Task: estimate the r²SCAN result for the 193Ir Mössbauer resonance in Hf2RhIr (space group Cmcm).
Answer: chemical isomer shift of Ir relative to iridium metal 2.30 mm/s

Task: estimate the r²SCAN result for Cu8ZnIn3 (space group R3m).
Answer: ratio of absorption cross-section to particle volume for a small sphere suspended in water at wavelengths of 400 to 700 nm 13 μm²/μm³ and ratio of absorption cross-section to particle volume for a small sphere suspended in water at wavelengths of 700 to 1350 nm 3.8 μm²/μm³